| compound | space group | case | functional | remark | conduction band minimum below the vacuum level [eV] |
|---|---|---|---|---|---|
| InTeI | P21/c, No. 14 | sheet, number of layers: 1 | r2SCAN+D3(BJ) | - | 4.4 |
| GaTe | - | sheet | r²SCAN | - | 3.7 |
| Cd3Se2Te | P3m1, No. 156 | (11-20) surface, 4.5 Å thick film | HSE06@PBE | - | 3.6 |
| Ga2SeS | Pmn21 | (110) surface, 10.4 Å film | LDA | - | 4.3 |
| ordered In0.25Al0.75N | Cm, No. 8 | (010) surface, 6.4 Å thick film | LDA | - | 4.1 |
| BaH2 | Pnma, No. 62 | (010) surface, 6.2 Å thick film | optB88-vdW | - | 1.3 |
| AgCuO | P4322, No. 95 | (100) surface, 13.2 Å thick film | PBEsol | - | 5.4 |
| K4ZnPAs | R3m | (11-20) surface, 5.6 Å film | PW91 | - | 0.6 |
| scheelite ZrGeO4 | - | (001) surface, 10.5 Å thick film | vdW-DF-cx | - | 3.6 |
| La2CdSnO6 | P21/c | (001) surface, 6.0 Å film | PBE0@PBE | - | 2.7 |
| W2Mo2S5Se3 | Cm, No. 8 | sheet, number of layers: 1 | optB88-vdW | doubtful | 3.8 |
| ordered Sr0.5Ba0.5H2 | P4/mmm, No. 123 | (101) surface, 7.1 Å thick film | PBE | - | 2.3 |